Computed values

trigonal Ge₇Si in P3m1, In dopant on a Si site, 1 in 4 by DFT-PBEsol (remark: doubtful) → substitution energy E_sub 0.57 eV
triclinic GeSi₃C in P1, B dopant on a C site (next to 3 Ge and 1 Si), 1 in 6 by MACE-MPA-0 (machine-learned potential) → substitution energy E_sub -0.44 eV
laitakarite (Bi₄Se₃), Sb dopant on a Bi site (next to 6 Se), 1 in 16 by PBE+D3(BJ) → substitution energy E_sub 0.35 eV
rhombohedral VCoNiSi₃ in R3m, Mn dopant on a vanadium site, 1 in 4 by SevenNet-0 (machine-learned potential) → substitution energy E_sub 0.52 eV
monoclinic Hg₂Zn₃S₂Se₃ in Cm, Al dopant on a Hg site (next to 3 S and 1 Se), 1 in 6 by SCAN (remark: doubtful: it includes the strain energy of another functional's geometry) → substitution energy E_sub -1.52 eV
titanium(IV) oxide-II, Bi dopant on a Ti site, 1 in 8 by SCAN (remark: doubtful: it includes the strain energy of another functional's geometry) → substitution energy E_sub 8.35 eV
tetragonal CoCuAl₂ in P4/mmm, Si dopant on an Al site, 1 in 16 by DFT-PBEsol (remark: doubtful: the cells may be in different spin or electronic states, so their differences needn't come from the stated change) → substitution energy E_sub 0.24 eV
InGa4Al2Sb7 in P1, Zn substituting for Al (site 2 of 2), 1 in 4 by DFT-PBE → substitution energy E_sub 0.41 eV
trigonal InGa₃S₄ in P3m1, Sn dopant on a Ga site (site 1 of 3), 1 in 12 by SevenNet-l3i5+D3(BJ) (machine-learned potential) → substitution energy E_sub 0.44 eV
trigonal Ti₃O in P3̄1c, F dopant on an O site (site 1 of 2), 1 in 12 by DFT-PBE → substitution energy E_sub 2.05 eV
tetragonal cadmium dichloride in P4̄m2, Cu dopant on a Cd site, 1 in 8 by PET-OMat-S+D3(BJ) (machine-learned potential) → substitution energy E_sub 2.15 eV
wurtzite magnesium telluride, I dopant on a Te site, under -0.5% of biaxial strain in the (0001) plane, 1 in 18 by SevenNet-l3i5 (machine-learned potential) → substitution energy E_sub -0.04 eV
GeSiO4 in Cmmm, Cl substituting for O (next to 1 Ge and 2 Si), 1 in 16 by SevenNet-0+D3(BJ) (machine-learned potential) → substitution energy E_sub 4.93 eV
rhombohedral manganese monoselenide in R3̄m, Fe dopant on a Mn site, 1 in 14 by DFT-PBE → substitution energy E_sub 0.94 eV
monoclinic Te₂GeO₆ in P2₁/c, Cl dopant on an O site (site 2 of 3), 1 in 24 by PBE+D3(BJ) (remark: doubtful: it includes the strain energy of another functional's geometry) → substitution energy E_sub 1.65 eV
rhombohedral FeCoC₂O₆ in R3̄, Ga dopant on a Co site, 1 in 4 by DFT (LDA) → substitution energy E_sub -1.80 eV
Si2CGe in R3m, V substituting for Si (3-fold site), 1 in 14 by revPBE (remark: doubtful: it includes the strain energy of another functional's geometry) → substitution energy E_sub -0.83 eV
hexagonal Ta₂NbN₃ in P6̄, S dopant on a N site, 1 in 18 by DFT-PBE → substitution energy E_sub 3.32 eV
orthorhombic Sc₂InN₃ in Immm, C dopant on a N site (site 1 of 2), 1 in 15 by MACE-MPA-0 (machine-learned potential) → substitution energy E_sub 2.91 eV
tetragonal Ta₂W in P4/mmm, Hf dopant on a Ta site (next to 8 Ta), 1 in 16 by PET-MAD-S 1.6 (machine-learned potential) → substitution energy E_sub 0.23 eV
cubic GaIn₃N₄ in P4̄3m, Zn dopant on a Ga site, 1 in 4 by PBEsol+D3 (remark: doubtful: it includes the strain energy of another functional's geometry) → substitution energy E_sub 2.03 eV
orthorhombic W₃MoSe₆Te₂ in Pmm2, I dopant on a Te site, 1 in 4 by DFT-PBE (remark: doubtful: it includes the strain energy of another functional's geometry) → substitution energy E_sub 1.28 eV
rutile iridium(IV) oxide, Ga dopant on an Ir site, 1 in 8 by DFT-r2SCAN → substitution energy E_sub -2.69 eV
trigonal ZrSnTe₄ in P3̄m1, Sb dopant on a Sn site, 1 in 4 by DFT-PBEsol (remark: doubtful: it includes the strain energy of another functional's geometry) → substitution energy E_sub 0.32 eV